1. diamond cubic Si (Fd-3m), Pt on Si's site next to Te on Si's site, charge +1, spin 1/2, about Cs symmetry, nucleus: Si with 4 Si at 2.35 to 2.36 Å, 5.88 Å from the atom with the most spin, mean of 2 alike: HSE06 (remark: the isotropic part lacks core polarization) isotropic ²⁹Si hyperfine coupling a -23.7 MHz, axial ²⁹Si hyperfine coupling b (A∥ = a + 2b) -4.12 MHz
2. 3C-carborundum (F-43m), nickel substituting for silicon, 3C polytype, charge -1, spin 3/2, about Td symmetry, nucleus: Si with 4 C at 1.85 to 1.90 Å, 3.07 Å from the atom with the most spin, mean of 12 alike: r2SCAN on HSE06 geometries (remark: the isotropic part lacks core polarization) isotropic ²⁹Si hyperfine coupling a -0.08 MHz, axial ²⁹Si hyperfine coupling b (A∥ = a + 2b) -0.39 MHz